Simulation summary

| Formula | Space group | Case | Functional | Remark | Result |
|---|---|---|---|---|---|
| amorphous InGaO_x (In/Ga = 1/1) | - | O atom (neighbours Ga at 1.86 Å (which has 5 O), In at 2.08 Å (5 O), In at 2.13 Å (6 O), In at 2.48 Å (6 O); 2.78 Å from the defect) at an O vacancy holding two H (charge 0; as two H on metals; the missing O was bonded to 1 In and 2 Ga; nearest metals Ga at 1.8 Å, In at 2.1 Å, Ga at 2.9 Å, Ga at 3.0 Å and Ga at 3.3 Å) | LAK ΔSCF on r²SCAN geometries | not checked against measurements; a learned potential made the glass; includes a lasting rearrangement of the glass | O 1s core-level binding energy shift relative to the O average in the defect-free film -0.37 eV |
| amorphous InGaZnO₄ quenched at 270 K/ps | - | random atom, defect-free | r²SCAN ΔSCF | not checked against measurements; a learned potential made the glass | O 1s XPS binding-energy shift from the element's average in the defect-free film (mean over the 7 sites with a bonding environment of 1 In, 1 Ga and 2 Zn) 0.22 eV; relative O 1s binding energy (O mean in the defect-free film set to zero), mean across the 3 sites with 1 In + 2 Zn coordination -0.85 eV; relative O 1s binding energy (O mean in the defect-free film set to zero), mean across the 5 sites with 1 In + 3 Zn coordination -0.04 eV; mean Zn 2p core-level binding-energy shift over 16 sites (relative to the Zn mean in the defect-free film) -0.05 eV; Zn 2p core-level binding energy shift relative to the Zn average in the defect-free film (minimum over 16 sites) -0.53 eV; Zn 2p BE shift vs. the defect-free film's Zn mean (highest of 16 sites) 0.55 eV |
| all-amorphous Al₂O₃-on-InGaZnO₄ stack | - | O atom (bonded to 1 H at 0.99 Å, 1 Ga at 1.90 Å and 1 Zn at 1.99 Å; bonded to the added H; 2.2 Å into the amorphous InGaZnO4 from the interface) at a Ga vacancy with added 2 H (charge +1; 2.0 Å into the amorphous InGaZnO4 from the interface) in a stack | PBEsol ΔSCF on HSE06 geometries | atoms' shifts narrowly missed their lab check; one small model of the interface; includes a wider rearrangement of the stack; a lower structure may be missing | O 1s binding energy shift relative to the average inside the defect-free amorphous InGaZnO₄ 1.66 eV; O 1s initial-state shift with respect to the average binding energy in the interior of the amorphous InGaZnO₄ without the defect 0.77 eV; O 1s binding energy shift arising from final-state effects, relative to the average line inside the amorphous InGaZnO₄ in the absence of the defect 0.89 eV |
| dried non-crystalline SiO₂ with strained, surface-exposed Si and free OH at an areal density of 1.4 nm⁻² | - | O atom (bonded to C and Si, and to Si of the surface) of intact adsorbed SiMe3(OMe), coverage 0.69 per nm² | r²SCAN ΔSCF on r²SCAN+rVV10 geometries | not checked against measurements; one small patch, and a learned potential made the glass; the surface is metastable, as it has a lower form | core-level O 1s binding-energy shift (relative to O bonded to C and Si in gaseous SiMe3(OMe)) 2.48 eV; initial-state part of the O 1s shift (relative to O bonded to C and Si in gaseous SiMe3(OMe)) 3.46 eV; final-state (screening) part of the O 1s shift (relative to O bonded to C and Si in gaseous SiMe3(OMe)) -0.98 eV |
| amorphous HfO₂ film with TiN(001) top and bottom electrodes and 5.2 × 10¹⁴ cm⁻² of extra oxygen | - | O atom (bonded to 1 Ti at 1.83 Å and 2 Hf at 2.07 to 2.10 Å; 2.8 Å from the defect's centre; 1.8 Å into the amorphous HfO2 from the electrode's outer plane) at interstitial O (1.8 Å into the amorphous HfO2 from the electrode's outer plane) in a stack | r²SCAN ΔSCF | atoms' shifts narrowly missed their lab check; one small model of the interface; the stack has a lower, rebuilt form; includes a wider rearrangement of the stack; atoms move off their sites | O 1s binding energy shift with respect to the same atom without the defect -0.23 eV |
| all-amorphous Al₂O₃-on-SiO₂ stack | - | O atom (bonded to 2 Si at 1.61 to 1.62 Å with an angle of 150°; 2.3 Å from the defect's centre; 6.5 Å into the amorphous SiO2 from the interface) at an O vacancy (charge +1; spin moment 1 μB; 5.9 Å into the amorphous SiO2 from the interface) in a stack | PBEsol ΔSCF on HSE06 geometries | atoms' shifts narrowly missed their lab check; one small model of the interface; the mean of any spin-split line; includes this model's interface dipole | O 1s binding energy shift relative to the average inside the defect-free amorphous Al₂O₃ 1.39 eV |
| amorphous InZnO_x (In/Zn = 1/3) | - | O atom (neighbours Zn at 1.94 Å (which has 4 O), Zn at 1.94 Å (3 O), Zn at 1.99 Å (4 O), In at 2.13 Å (5 O); 3.09 Å from the defect) at an O vacancy holding one H (charge -1; as H on metal; the missing O was bonded to 1 In and 3 Zn; nearest metals Zn at 1.5 Å, Zn at 1.8 Å, In at 2.0 Å, Zn at 2.5 Å and Zn at 3.1 Å) | LAK ΔSCF on r²SCAN geometries | not checked against measurements; a learned potential made the glass; it may ionize in a larger cell; metals trap two of the electrons, and in HSE06 such forms are almost never as stable as charge +1; without the cell's charged background, about 0.2 eV higher per unit of positive charge | O 1s core-level binding energy shift relative to the O average in the defect-free film 0.79 eV |
| SiO₂/Si(001) interface | - | O atom (bonded to 2 Si at 1.63 to 1.65 Å with an angle of 136°; 2.8 Å from the defect's centre; 1.9 Å into the amorphous SiO2 from the interface) at a Si dangling bond (backed by three O) with added SH (charge 0; 3.3 Å into the amorphous SiO2 from the interface) in a stack | HSE06 ΔSCF | atoms' shifts narrowly missed their lab check; one small model of the interface | O 1s binding energy shift relative to the average inside the defect-free amorphous SiO₂ -0.46 eV |
| amorphous In-Ga-Zn oxide (In:Ga:Zn = 3:1:2) | - | O atom (neighbours Ga at 1.88 Å (which has 4 O), Zn at 1.94 Å (4 O), In at 2.13 Å (5 O), In at 2.39 Å (6 O)), defect-free, quenched sample 5 | r²SCAN ΔSCF | not checked against measurements; a learned potential made the glass | O 1s core-level binding energy shift relative to the O average in the defect-free film 0.18 eV |
| Si2N2O | Cmc21 | vacancy of O next to a vacancy of O, charge -2, atom: O with 2 Si at 1.63 Å, 3.4 Å from the defect | HSE06 ΔSCF on r²SCAN geometries | such values missed their lab check | O 1s binding energy shift with respect to the pristine bulk -1.28 eV |
| Al2O3 on GaN(0001) | - | O atom (bonded to 3 Al at 1.72 to 2.00 Å; 1.9 Å from the defect's centre; 2.9 Å into the amorphous Al2O3 from the interface at the N face (000-1) of GaN) at interstitial H (charge +1; 3.5 Å into the amorphous Al2O3 from the interface at the N face (000-1) of GaN) in a stack | r²SCAN ΔSCF on HSE06 geometries | atoms' shifts narrowly missed their lab check; one small model of the interface; the glass has partly ordered; includes a wider rearrangement of the stack | O 1s binding energy shift relative to the average inside the defect-free amorphous Al₂O₃ 0.67 eV |
| amorphous GaZnO_x (Ga/Zn = 2/1) | - | O atom (neighbours Ga at 1.83 Å (which has 4 O), Ga at 1.91 Å (4 O), Zn at 1.93 Å (4 O)), defect-free, quenched sample 2 | HSE06 ΔSCF on r²SCAN geometries | not checked against measurements; a learned potential made the glass | O 1s core-level binding energy shift relative to the O average in the defect-free film -0.01 eV |
| amorphous In-Ga-Zn oxide (In:Ga:Zn = 10:1:1) | - | O atom (neighbours In at 2.06 Å (which has 5 O), In at 2.08 Å (4 O), In at 2.11 Å (5 O); 2.64 Å from the defect) at interstitial H (charge -1; as H on metal; nearest metals In at 1.9 Å, In at 2.2 Å, In at 2.6 Å, In at 3.2 Å and In at 3.3 Å) | LAK ΔSCF on r²SCAN geometries | not checked against measurements; a learned potential made the glass; usually not the lowest form at this charge; without the cell's charged background, about 0.2 eV higher per unit of positive charge | O 1s core-level binding energy shift relative to the O average in the defect-free film -0.38 eV |
| amorphous InGaO_x (In/Ga = 3/1) | - | O atom (neighbours In at 2.12 Å (which has 5 O), In at 2.13 Å (5 O), In at 2.21 Å (5 O), In at 2.44 Å (6 O); 1.59 Å from the defect) at an O vacancy (charge +2; the missing O was bonded to 3 In; nearest metals In at 2.3 Å, In at 2.4 Å, In at 2.5 Å, In at 2.8 Å and Ga at 3.7 Å) | LAK ΔSCF on r²SCAN geometries | not checked against measurements; a learned potential made the glass; without the cell's charged background, about 0.2 eV higher per unit of positive charge | O 1s core-level binding energy shift relative to the O average in the defect-free film 0.47 eV |
| all-amorphous HfO₂-on-Al₂O₃ stack | - | O atom (bonded to 3 Hf at 2.06 to 2.22 Å; 3.3 Å from the defect's centre; 2.6 Å into the amorphous HfO2 from the interface) at an O vacancy (charge +2; 0.3 Å into the amorphous Al2O3 from the interface) in a stack | HSE06 ΔSCF | atoms' shifts narrowly missed their lab check; one small model of the interface; includes a wider rearrangement of the stack; atoms move off their sites; the defect has rebonded away from its first site; not converged with the cell's size | O 1s binding energy shift relative to the average inside the defect-free amorphous HfO₂ 0.85 eV |
| HfO₂/Si(001) interface | - | O atom (bonded to 4 Hf at 2.05 to 2.27 Å; 2.6 Å from the defect's centre; 4.4 Å into the amorphous HfO2 from the interface) at an O vacancy (charge 0; 4.2 Å into the amorphous HfO2 from the interface) in a stack | HSE06 ΔSCF | atoms' shifts narrowly missed their lab check; one small model of the interface | O 1s binding energy shift relative to the average inside the defect-free amorphous HfO₂ 0.41 eV |
| SiO₂/Si₀.₇₅Ge₀.₂₅(001) strained to Si | - | O atom (bonded to 2 Si at 1.62 Å with an angle of 148°; 2.4 Å from the defect's centre; 5.5 Å into the amorphous SiO2 from the interface) at an O vacancy (charge 0; 4.5 Å into the amorphous SiO2 from the interface) in a stack | HSE06 ΔSCF | atoms' shifts narrowly missed their lab check; one small model of the interface; the alloy is an ordered stand-in | O 1s binding energy shift relative to the average inside the defect-free amorphous SiO₂ -0.21 eV |
| monoclinic ZrO2 | P21/c | Mg on Zr's site next to a vacancy of O, charge 0, on the O site with 3 Zr at 2.05 to 2.16 Å, atom: O with 3 Zr at 2.10 to 2.23 Å and 1 Mg at 2.23 Å, 2.2 Å from the defect | PBEsol ΔSCF on r²SCAN geometries | such values missed their lab check | O 1s core-level shift relative to the same site in the perfect crystal -0.49 eV; O 1s core-level binding energy shift relative to the average over O sites in the perfect crystal -0.26 eV |
| Ru(0001)-(2×2) with 0.25 ML of O in hcp sites | - | O atom (bonded to C, and to 2 Ru of the surface) of intact adsorbed butanal, coverage 0.99 per nm² | r²SCAN ΔSCF on r²SCAN+rVV10 geometries | not checked against measurements | core-level O 1s binding-energy shift (relative to O bonded to C in gaseous butanal, after adding the adsorbate-free surface's work function) -2.47 eV; initial-state part of the O 1s shift (relative to O bonded to C in gaseous butanal, after adding the adsorbate-free surface's work function) 1.79 eV; final-state (screening) part of the O 1s shift (relative to O bonded to C in gaseous butanal, after adding the adsorbate-free surface's work function) -4.26 eV |
| amorphous HfO₂ bearing 6.7 OH groups per square nanometer | - | O atom (bonded to C, and to 2 Hf of the surface) of intact adsorbed butanal, coverage 0.84 per nm² | PBEsol ΔSCF on r²SCAN+rVV10 geometries | not checked against measurements; one small patch, and a learned potential made the glass; a bond of the surface opens | core-level O 1s binding-energy shift (relative to O bonded to C in gaseous butanal) -2.31 eV |
| amorphous InZnO_x (In/Zn = 1/1) | - | O atom (neighbours Zn at 2.04 Å (which has 4 O), Zn at 2.07 Å (4 O), In at 2.15 Å (5 O), In at 2.21 Å (6 O); 2.74 Å from the defect) at an O vacancy (charge 0; the missing O was bonded to 2 In and 2 Zn; nearest metals Zn at 1.6 Å, In at 2.0 Å, Zn at 2.1 Å, In at 2.3 Å and Zn at 3.4 Å) | r²SCAN ΔSCF | not checked against measurements; a learned potential made the glass; it may ionize in a larger cell | O 1s core-level binding energy shift relative to the O average in the defect-free film -0.15 eV |
| amorphous In-Ga-Zn-O (In:Ga:Zn = 1:1:2) | - | O atom (neighbours Zn at 1.90 Å (which has 4 O), Zn at 1.92 Å (4 O), Zn at 1.97 Å (4 O), Zn at 2.05 Å (4 O)), defect-free, quenched sample 5 | HSE06 ΔSCF on r²SCAN geometries | not checked against measurements; a learned potential made the glass | O 1s core-level binding energy shift relative to the O average in the defect-free film -0.06 eV |
| bare anatase TiO2(101) | - | O atom (bonded to H and C, and to Ti of the surface) of intact adsorbed MeOH, coverage 0.86 per nm² | PBEsol ΔSCF on r²SCAN+rVV10 geometries | not checked against measurements | shift in oxygen 1s binding energy from that of oxygen bonded to hydrogen and carbon in methanol vapour 0.01 eV |
| HfSiO4 | I41/amd | vacancy of Hf, charge -2, atom: O with 1 O at 1.49 Å, 1 Si at 1.71 Å and 1 Hf at 2.35 Å, 2.3 Å from the defect | PBEsol ΔSCF on r²SCAN geometries | such values missed their lab check; less sure, as charge may have moved towards the hole | O 1s binding energy shift with respect to the pristine bulk 1.63 eV |